First-principles data

gas-phase reaction Al(CH3)3 + Si(OH)2(OSiH3)2 → Al(OSi(OH)(OSiH3)2)(CH3)2 + CH4, second reactant: a molecular model of a geminal silanol; surface modeled: silica
functional: transition-state theory with Eckart tunneling on PBE0-D3(BJ)//ωB97X-D3(BJ)
remark: not checked against measurements; overstated, as the saddle lies below the reactants
log10 of the rate constant in cm³ molecule⁻¹ s⁻¹ (100 °C, high-pressure limit): -10.8
log10 of the rate constant in cm³ molecule⁻¹ s⁻¹ (200 °C, high-pressure limit): -11.7
log10 of the rate constant in cm³ molecule⁻¹ s⁻¹ (300 °C, high-pressure limit): -12.4
log10 of the rate constant in cm³ molecule⁻¹ s⁻¹ (400 °C, high-pressure limit): -12.8

the gas-phase oxygen transfer VOCl3 + CO → VCl3 + CO2
functional: transition-state theory with Eckart tunneling on PBE0-D3(BJ)//ωB97X-D3(BJ)
remark: the same calculation in ωB97M-V missed its lab check on rates; spin-contaminated; part of the path wasn't followed, so the barrier may be higher; needs a change of spin, so may be far slower
log10 of the rate constant in cm³ molecule⁻¹ s⁻¹ (100 °C, singlet path, high-pressure limit): -29.7
log10 of the rate constant in cm³ molecule⁻¹ s⁻¹ (200 °C, singlet path, high-pressure limit): -26.0
log10 of the rate constant in cm³ molecule⁻¹ s⁻¹ (300 °C, singlet path, high-pressure limit): -23.7
log10 of the rate constant in cm³ molecule⁻¹ s⁻¹ (400 °C, singlet path, high-pressure limit): -22.0

gas-phase reaction HfCpCl3 + SiH3NHSiH3 → Hf(N(SiH3)2)Cl3 + CpH, second reactant: a molecular model of an imide bridge; surface modeled: silicon nitride
functional: transition-state theory with Eckart tunneling on r²SCAN-D4//ωB97X-D3(BJ)
remark: not checked against measurements; another of the model's groups binds in the highest saddle, which may lie too low
log10 of the rate constant in cm³ molecule⁻¹ s⁻¹ (100 °C, high-pressure limit): -31.0
log10 of the rate constant in cm³ molecule⁻¹ s⁻¹ (200 °C, high-pressure limit): -28.1
log10 of the rate constant in cm³ molecule⁻¹ s⁻¹ (300 °C, high-pressure limit): -26.0
log10 of the rate constant in cm³ molecule⁻¹ s⁻¹ (400 °C, high-pressure limit): -24.5

gas-phase reaction Hf(MeCp)2(CH3)2 + SiH3NHSiH3 → Hf(N(SiH3)2)(MeCp)2(CH3) + CH4, second reactant: a molecular model of an imide bridge; surface modeled: silicon nitride
functional: transition-state theory with Eckart tunneling on PW6B95-D3(BJ)//ωB97X-D3(BJ)
remark: not checked against measurements
log10 of the rate constant in cm³ molecule⁻¹ s⁻¹ (100 °C, high-pressure limit): -23.5
log10 of the rate constant in cm³ molecule⁻¹ s⁻¹ (200 °C, high-pressure limit): -22.3
log10 of the rate constant in cm³ molecule⁻¹ s⁻¹ (300 °C, high-pressure limit): -21.5
log10 of the rate constant in cm³ molecule⁻¹ s⁻¹ (400 °C, high-pressure limit): -20.8